Computed values

hexagonal Sc5Ge3(10-10) deposited on ilmenite-type CaSnO3(01-12) by r²SCAN+rVV10 with HSE06 band edges (remark: this method failed a lab check: a barrier's change between two metals on one substrate) => barrier height ΦBn 0.49 eV, barrier height ΦBp 4.31 eV
a-Zr0.9Si0.1O2 on GaN by dielectric-dependent PBE0 (remark: a learned potential made the glass) => calculated gate dielectric bandgap 5.698 eV
Ta5B6/InP(110) metal-semiconductor junction by r²SCAN with HSE06 band edges (remark: this method failed its lab check) => barrier height ΦBn 0.54 eV, barrier height ΦBp 0.79 eV
interface of Bi0.5La0.5AlO3 with LaAlO3 on a (001) Bi0.5La0.5AlO3 substrate by a dielectric-dependent hybrid with spin–orbit coupling => valence band step from the second layer to the first layer 0.469 eV, calculated band gap of the first layer 4.173 eV, calculated band gap of the second layer 5.804 eV
LaCu2/InGaP2(001) metal-semiconductor junction by r²SCAN with HSE06 band edges (remark: this method failed its lab check) => barrier height ΦBn 0.51 eV, barrier height ΦBp 1.22 eV
PdGa/AlAs(110) metal-semiconductor junction by r²SCAN => interfacial energy 0.99 J/m²
epitaxial BaTiO3 on a Ge(001) substrate, with 6 added O atoms by r²SCAN+rVV10 (remark: an idealized interface; not checked against measurements) => inverse interface capacitance 1/Ci (ions frozen) 8.1 m²/F, frozen-ion interfacial contribution to the equivalent oxide thickness 2.8 Å
Zr in place of Co at the interface of CoSi2(111) on Si(111), type B, 1.95×10¹⁴ per cm² by r²SCAN (remark: another sort of site lies lower; the contact is strongly strained; a lone dopant may differ; an idealized interface; this method failed its lab check) => energy of an interstitial in bulk Si relative to the main interface site 0.79 eV, total energy with the impurity replacing Si in the interior of Si minus that with it at the main interface site 0.64 eV, energy difference ΔE for Si-site substitution in the first CoSi2 atomic layer, measured from the main interface site -2.38 eV, solute energy relative to the main interface site (substituted for Co, second atomic layer on the CoSi2 side) 0.00 eV, E_rel (Co site, CoSi2 interior, main interface site = 0) -0.56 eV, energy of an interstitial in bulk CoSi2 relative to the main interface site -1.33 eV